{"formula": "Heusler Rh₂CuSn", "sg": "Fm3̄m", "xc": "PBEsol", "electronic density of states near the Fermi level (within about 0.2 eV) [states/eV per atom]": 0.393, "average Fermi velocity [10⁵ m/s]": 5.143}
{"formula": "Ni5Ga2Sb", "sg": "I4/mmm", "case": "(100) surface, 7.5 Å film", "xc": "HSE06", "remark": "doubtful: the average over energy may be far from the value at the Fermi level itself, and can even change the other way", "electronic density of states near the Fermi level (within about 0.2 eV) [states/eV per atom]": 0.367}
{"formula": "Ti6CSb2", "sg": "Fm-3m", "xc": "HSE06", "electronic density of states near the Fermi level (within about 0.2 eV) [states/eV per atom]": 0.710}
{"formula": "ZrAu₂", "sg": "I4/mmm", "case": "(110) facet, slab thickness = 5.0 Å", "xc": "r2SCAN", "electronic density of states near the Fermi level (within about 0.2 eV) [states/eV per atom]": 0.481}
{"formula": "Sc2SiS", "case": "(11-20) film, about 7 Å thick ({110} on the underlying cubic axes)", "xc": "HSEsol+SOC", "electronic density of states near the Fermi level (within about 0.2 eV) [states/eV per atom]": 0.331}
{"formula": "Zr₃Co₂PdAl₃", "sg": "P6̄2m", "case": "(101̄0) facet, slab thickness = 6.0 Å", "xc": "r2SCAN+rVV10", "electronic density of states near the Fermi level (within about 0.2 eV) [states/eV per atom]": 0.985}
{"formula": "Pd₂NiGe₄", "sg": "R3̄m", "case": "(112̄0) facet, slab thickness = 9.6 Å", "xc": "PBEsol", "electronic density of states near the Fermi level (within about 0.2 eV) [states/eV per atom]": 0.460}
{"formula": "CeScSi", "sg": "I4/mmm", "case": "(001) facet, slab thickness = 7.8 Å", "xc": "PBEsol+SOC", "electronic density of states near the Fermi level (within about 0.2 eV) [states/eV per atom]": 3.612, "maximum local spin moment [μB]": 0.913, "magnitude of the largest atomic orbital magnetic moment [μB]": 0.689}
{"formula": "TaWGe2Si2", "sg": "P4/mmm", "case": "(110) surface, 4.6 Å film", "xc": "HSE12s+SOC", "electronic density of states near the Fermi level (within about 0.2 eV) [states/eV per atom]": 0.428}
{"formula": "LuFe₄Ge₂", "sg": "P4₂/mnm", "case": "(100) facet, slab thickness = 10.5 Å", "xc": "PBEsol", "electronic density of states near the Fermi level (within about 0.2 eV) [states/eV per atom]": 0.747, "electron spin polarization in an energy window around EF [%]": -9.35, "maximum local spin moment [μB]": 2.138}
{"formula": "Hf3Ge2", "sg": "P4/mbm", "case": "(101) surface, 9.7 Å film", "xc": "MS1", "electronic density of states near the Fermi level (within about 0.2 eV) [states/eV per atom]": 0.804}
{"formula": "Au2SnBi", "sg": "Pmmn", "xc": "vdW-DF3-opt1", "electronic density of states near the Fermi level (within about 0.2 eV) [states/eV per atom]": 0.415}